Computed values

1. single Mn atom adsorbed on the Cu(100) surface at a biaxial tensile strain of 1.5%: r2SCAN+rVV10 shortest interatomic distance to Cu at the equilibrium adsorption site (lowest in energy) 2.50 Å, height h at the preferred adsorption site, above the top atom of the clean surface 1.73 Å, Bader charge in the ground-state adsorption site 0.53 e, magnitude of the Hirshfeld atomic spin population N↑ − N↓ of the adatom at the minimum-energy site 4.79 μB